DFT results

We ran r2SCAN meta-GGA on Sr2PrSbO6 in P21/c (at 600 K) and found that its force from third-order IFCs as % of that from second-order IFCs at classical thermal displacements is 21, its percent of heat-carrying phonon scattering due to four-phonon processes is 20 and its off-diagonal contribution to lattice thermal conductivity in percent is 39.
We ran r2SCAN meta-GGA on La₂MgO₂Se₂ in No. 115 (at 300 K) and found that its force from third-order IFCs as % of that from second-order IFCs at classical thermal displacements is 16, its percent of heat-carrying phonon scattering due to four-phonon processes is 8 and its off-diagonal contribution to lattice thermal conductivity in percent is 1.